Formula & Space group & Case & Theory & Remark & Isotropic ¹⁷⁷Hf hyperfine coupling a [MHz] & Axial ¹⁷⁷Hf hyperfine coupling b (A∥ = a + 2b) [MHz] \\
\hline
HfO2 & Pca21 & Ta on Hf's site, charge 0, spin 1/2, about C1 symmetry, nucleus: Hf with 7 O at 2.04 to 2.25 Å, 3.52 Å from the atom with the most spin & DD-PBE0 on HSE06 geometries & hardly checked against measurements for such a metal; the electron may be partly the host's own; the isotropic part lacks core polarization & 11.2 & -0.31 \\